Computed values

crystal  space group  case  functional  result  expt.
LiYSe2  P3m1  -  r2SCAN+rVV10  density 4.55 g/cm³; energy above competing phases 10 meV/atom; cohesive energy 4.80 eV/atom  -
Ta2O3F4  P4/mbm  -  r²SCAN  net moment 0.00 μB/atom  -
Cs4MgMoN4  I222  -  a learned potential, on a structure that the potential relaxed and DFT didn't  volume by a learned potential, on a structure that it relaxed and DFT didn't 24.32 Å³ per atom; formation energy by a learned potential, on a structure that it relaxed and DFT didn't -0.314 eV per atom; energy above rivals by a learned potential, on a structure that it relaxed and DFT didn't 93 meV per atom  -
TlPd2Se3  P-3m1  element: Pd  r2SCAN, with a core hole  mean Pd 3d5/2 binding energy with a core hole 336.80 eV; range of the Pd 3d5/2 binding energies over the sites 0.48 eV  -
2H-molybdenum ditelluride  -  -  r²SCAN  hole mass in the heaviest direction 1.90 mₑ; holes' distance to the next band at their edge 0.44 eV; electrons' least distance to the next band, among the states near their edge 0.46 eV; holes' least distance to the next band, among the states near their edge 0.02 eV; mean hole mass within the layers in r2SCAN 1.08 mₑ  -
Sr3SnS4  R3m  -  r²SCAN  density-of-states mass of the electrons 0.86 mₑ; electron mass in the lightest direction 0.41 mₑ; electron mass in the heaviest direction 0.50 mₑ; electrons' distance to the next band at their edge 0.09 eV; density-of-states mass of the holes 0.21 mₑ; hole mass in the lightest direction 0.20 mₑ  -
RuCuBe2  Fm-3m  -  r²SCAN  net moment 0.00 μB/atom  -
beta-indium(III) selenide  R-3m  -  r2SCAN+rVV10  calculated least direct gap 0.69 eV  smallest direct gap = 1.16 eV (β, in the basal plane, 300 K, optical absorption)
Na4Ag2Se3  Immm  -  HSE06  calculated least direct gap 1.52 eV; density 4.12 g/cm³; energy above competing phases 44 meV/atom  -
dreyerite (bismuth vanadate)  -  -  HSE06  calculated band gap 3.67 eV  -
Cs2ZnTe2  Ibam  -  r2SCAN+rVV10  density 4.65 g/cm³; energy above competing phases -49 meV/atom; cohesive energy 2.73 eV/atom  -
AcAuSb2  P4/nmm  -  r2SCAN+rVV10  energy of formation -0.84 eV/atom  -